crystal & space group & functional & average volume per atom [Å³ per atom] \\
\hline
MgScIrSi & No. 216 & PBEsol & 15.2 \\
SrCaPb2TeS3 & Pm & MS-B86bl & 29.5 \\